DFT results

According to HSE06, trigonal Tl2ZrF6 (P-3m1, no. 164) has a computed smallest direct gap of 6.29 eV. At the r2SCAN+rVV10 level, ThNTe (P4/nmm) shows a maximum local magnetic moment of 0.37 Bohr magnetons, a μ_0M_s of 0.00 T, an absolute spin polarisation at the Fermi level of 0.0 % and a ferromagnetic stabilization energy relative to the lowest competing magnetic order of -9 meV per magnetic atom.